Compound  System  Functional  Remark  Most stable defect charge state with the Fermi energy at the amorphous InGa$_3$Zn$_2$O$_8$ valence-band edge [e]  Equilibrium defect charge in the n-type limit, E$_F$ = E$_C$ of amorphous InGa$_3$Zn$_2$O$_8$ [e]
Fe replacing Ga near the interface of an amorphous Al$_2$O$_3$ layer on amorphous InGa$_3$Zn$_2$O$_8$  4-coordinated site (all O) in amorphous InGa$_3$Zn$_2$O$_8$, 0.4 Å away from interface 1  HSE06 hybrid DFT  one site in one model; shallow levels aren't counted; includes a wider rearrangement of the stack  3  0.00